## GaAl4N5 (R-3m, #166)
PBEsol results
Voigt–Reuss–Hill shear modulus: 206.6 GPa
modulus of elasticity (Hill average): 488.9 GPa
elastic constant C11: 588.6 GPa
elastic constant C12: 117.5 GPa
elastic constant C13: 65.67 GPa

## Ag2K3CsSb2 (Pm, #6)
PBEsol results
Voigt–Reuss–Hill shear modulus: 8.16 GPa
modulus of elasticity (Hill average): 21.31 GPa
maximum zone-centre phonon frequency ω_max of the modelled cell: 195.7 1/cm
ΔE_mix vs. Cmcm K2AgSb and Cmcm Cs2AgSb: 11.32 meV per atom
Poisson's ratio from the Hill-averaged bulk and shear moduli: 0.305
v_L (polycrystal): 2.631 km/s

## PtAg3Yb4Sb4 (P-43m, #215)
PBEsol results
Voigt–Reuss–Hill shear modulus: 30.44 GPa
modulus of elasticity (Hill average): 79.72 GPa
maximum zone-centre phonon frequency ω_max of the modelled cell: 153.4 1/cm
ΔE_mix vs. F-43m YbPtSb and F-43m YbAgSb: -14.38 meV per atom
Poisson's ratio from the Hill-averaged bulk and shear moduli: 0.309
v_L (polycrystal): 3.380 km/s

## PtMn2Mo (P4/mmm, #123)
PET-OMat-S (machine-learned potential) results
Voigt–Reuss–Hill shear modulus: 94.01 GPa
modulus of elasticity (Hill average): 219.3 GPa
elastic constant C11: 192.3 GPa
elastic constant C12: 5.05 GPa
elastic constant C13: 112.7 GPa
elastic constant C33: 254.9 GPa

## AlGaInSb2As (Cc, #9)
MACE-MPA-0 (machine-learned potential) results
Voigt–Reuss–Hill shear modulus: 23.64 GPa
modulus of elasticity (Hill average): 61.06 GPa
maximum zone-centre phonon frequency ω_max of the modelled cell: 303.0 1/cm
ΔE_mix vs. Cc InGaAlAs3 and Cc InGaAlSb3: 12.80 meV per atom
Poisson's ratio from the Hill-averaged bulk and shear moduli: 0.292
theoretical Vickers hardness (H_v, empirical model): 3.569 GPa

## ScInNa2SeS3 (Pm, #6)
MACE-MPA-0 (machine-learned potential) results
Voigt–Reuss–Hill shear modulus: 24.90 GPa
modulus of elasticity (Hill average): 63.05 GPa
Poisson's ratio from the Hill-averaged bulk and shear moduli: 0.266
v_L (polycrystal): 4.656 km/s
shear sound speed (polycrystalline): 2.629 km/s
θ_D^el: 310.9 K

## Sn2CaSrTe3S (Pm, #6)
PET-OMat-S (machine-learned potential) results
Voigt–Reuss–Hill shear modulus: 17.62 GPa
modulus of elasticity (Hill average): 43.93 GPa
maximum zone-centre phonon frequency ω_max of the modelled cell: 201.2 1/cm
ΔE_mix vs. P2/m SrCaSn2Te4 and P2/m SrCaSn2S4: 26.07 meV per atom
Poisson's ratio from the Hill-averaged bulk and shear moduli: 0.246
v_L (polycrystal): 3.283 km/s

## Al3CuP2Te2 (P-4m2, #115)
PBEsol results
Voigt–Reuss–Hill shear modulus: 32.77 GPa
modulus of elasticity (Hill average): 85.28 GPa
elastic constant C11: 124.4 GPa
elastic constant C12: 35.72 GPa
elastic constant C13: 56.33 GPa

## Ru3RhAl4 (Pmmm)
MACE-MPA-0 (machine-learned potential) results
Voigt–Reuss–Hill shear modulus: 128.4 GPa
modulus of elasticity (Hill average): 316.9 GPa
Poisson's ratio from the Hill-averaged bulk and shear moduli: 0.234
v_L (polycrystal): 6.857 km/s
shear sound speed (polycrystalline): 4.043 km/s
θ_D^el: 559.1 K

## Cu2MoTiGe4 (P4mm, #99)
PET-OMat-S (machine-learned potential) results
Voigt–Reuss–Hill shear modulus: 51.35 GPa
modulus of elasticity (Hill average): 135.3 GPa
elastic constant C11: 164.4 GPa
elastic constant C12: 120.2 GPa
elastic constant C13: 93.30 GPa
elastic constant C33: 170.1 GPa

## Al4NPAs2 (Pm, #6)
MACE-MPA-0 (machine-learned potential) results
Voigt–Reuss–Hill shear modulus: 31.56 GPa
modulus of elasticity (Hill average): 84.28 GPa
Poisson's ratio from the Hill-averaged bulk and shear moduli: 0.335
theoretical Vickers hardness (H_v, empirical model): 4.766 GPa
v_L (polycrystal): 6.182 km/s
shear sound speed (polycrystalline): 3.078 km/s

## InGa3TeSeS2 (Cm)
PET-OMat-S+D3(BJ) (machine-learned potential) results
Voigt–Reuss–Hill shear modulus: 15.53 GPa
modulus of elasticity (Hill average): 39.40 GPa
maximum zone-centre phonon frequency ω_max of the modelled cell: 319.1 1/cm
ΔE_mix vs. Cm Ga4TeSeS2 and Cm In4TeSeS2: 17.22 meV per atom
Poisson's ratio from the Hill-averaged bulk and shear moduli: 0.269

## Ti4Ta4CrMo (P-1)
MACE-MPA-0 (machine-learned potential) results
Voigt–Reuss–Hill shear modulus: 45.39 GPa
modulus of elasticity (Hill average): 124.0 GPa
maximum zone-centre phonon frequency ω_max of the modelled cell: 231.5 1/cm
ΔE_mix vs. C2/m Ti2Ta2Mo and C2/m Ti2Ta2Cr: 5.086 meV per atom
Poisson's ratio from the Hill-averaged bulk and shear moduli: 0.367
v_L (polycrystal): 4.521 km/s

## CaLiSeCl (R3m, #160)
PBEsol results
Voigt–Reuss–Hill shear modulus: 3.33 GPa
modulus of elasticity (Hill average): 9.50 GPa
elastic constant C11: 25.84 GPa
elastic constant C12: 20.70 GPa
elastic constant C13: 16.87 GPa

## WNb2Ta3 (Cmmm, #65)
PET-OMAD-S (machine-learned potential) results
Voigt–Reuss–Hill shear modulus: 33.00 GPa
modulus of elasticity (Hill average): 93.20 GPa
maximum zone-centre phonon frequency ω_max of the modelled cell: 207.8 1/cm
ΔE_mix vs. Cmmm Nb5W and Cmmm Ta5W: -2.538 meV per atom
Poisson's ratio from the Hill-averaged bulk and shear moduli: 0.412
v_L (polycrystal): 3.886 km/s

## AlGaInAs3 (Cm, #8)
PET-OMAD-S+D3(BJ) (machine-learned potential) results
Voigt–Reuss–Hill shear modulus: 30.73 GPa
modulus of elasticity (Hill average): 79.82 GPa
Poisson's ratio from the Hill-averaged bulk and shear moduli: 0.299
theoretical Vickers hardness (H_v, empirical model): 4.640 GPa
v_L (polycrystal): 4.588 km/s
shear sound speed (polycrystalline): 2.458 km/s